Cu₃NiSe₄ [P4̄3m, no. 215] by DFT-r2SCAN -> formation enthalpy -0.18 eV/atom
KTl₂TcBr₈ [P2/m, no. 10] by r²SCAN+rVV10 -> formation enthalpy -0.86 eV/atom
CaYPdZn [Amm2] by DFT-r2SCAN -> formation enthalpy -0.56 eV/atom
Fr3NbTeS3 [R3m] by r²SCAN+rVV10 -> formation enthalpy -1.30 eV/atom
Y₃SbTe₂ [Immm, no. 71] by r²SCAN+rVV10 -> formation enthalpy -1.54 eV/atom
AuIr(SO4)2 [C2/m] by DFT-r2SCAN -> formation enthalpy -0.94 eV/atom
aluminium (Al) [I4/mmm, no. 139] by DFT-r2SCAN -> formation enthalpy 0.09 eV/atom
SrPtSi₂ [R3̄m, no. 166] by DFT-r2SCAN -> formation enthalpy -0.78 eV/atom